H/Si(110) (1 ML, one H on each top Si), O atom (in Cl2HMoO2; bonded to Mo, and to Si of the surface) of reacted MoO2Cl2 (turned into Cl2HMoO2 (with H from the slab, on Si)), at a coverage of 0.80/nm² / PBEsol ΔSCF on r2SCAN+rVV10 geometries (remark: its lab check passed, but had no case like this; other products may be lower; less sure, as electrons probably drifted into a level that the hole pulls down) / O 1s core ionization energy (relative to the vacuum level of the surface with no adsorbate, calibrated using one experimental peak) 536.15 eV
tetragonal (P42/nmc) Hf0.5Zr0.5O2, clamped to the polar phase's (011) plane at -1% biaxial strain, in its own lowest orientation, one quasi-random Hf16Zr16O64 cell / r2SCAN+rVV10 / mean Bader charge on Hf atoms 2.74 e / mean Bader charge on Zr atoms 2.70 e / mean Bader charge on O atoms -1.36 e
one Na atom on free-standing monolayer 1T-ZrS2 with one S vacancy in the upper face / r2SCAN+rVV10 (remark: this method missed its lab check; a site away from the opening is lower) / binding energy at the most stable site, relative to the free atom (positive = bound) 2.43 eV / formation energy at the most stable site, referenced to bulk Na -1.30 eV / energy at the most stable site relative to an adatom on the pristine sheet 0.19 eV
CH2CH surface species on an Al3Ta(110) slab with aluminum termination / optB88-vdW//rev-vdW-DF2 (remark: the same calculation in rev-vdW-DF2 missed its lab check) / E_f (vs. CH4(g), H2(g)) 2.14 eV